formula; symmetry; case; theory; remark; result
Mg3La4Zn; P4/mmm; neutral Zn-on-La antisite defect (ZnLa) (14-fold site), 32-atom supercell; hybrid DFT (HSE06); -; density of states within about 0.4 eV of the Fermi level 0.819 states/eV per atom
La2NiGa6 (111); Fm-3m; 15.3 Å thin film; hybrid DFT (HSE06); -; work function 3.92 eV
In3Te; P4/mmm; (110) surface, 11.1 Å film; SevenNet-l3i5 (machine-learned potential); -; surface energy 0.17 J/m2
Cu5Sn; Cmmm; (100) surface, 5.7 Å film; hybrid DFT (HSE06); doubtful: it includes the strain energy of another functional's geometry; surface energy 1.17 J/m2